Calculated properties

crystal	space group	theory	atomic volume [Å3/atom]
orthorhombic Li5Co2S4Br	Imm2, #44	PET-OMat-S (machine-learned potential)	16.8